1. ErNiB4 (space group I4/mmm, no. 139): DFT-r2SCAN electrons per atom (filled shells, Er 5d) 1.9, band centre from the Fermi level (filled shells, Er 5d) -4.20 eV, electrons per atom (filled shells, Ni 3d) 8.7, band centre from the Fermi level (filled shells, Ni 3d) -2.83 eV, electrons per atom (filled shells, B 2p) 2.6, band centre from the Fermi level (filled shells, B 2p) -5.05 eV
2. high-temperature Ba3Y(BO3)3: DFT-r2SCAN electrons per atom (filled shells, O 2p) 5.1, band centre from the valence band top (filled shells, O 2p) -2.32 eV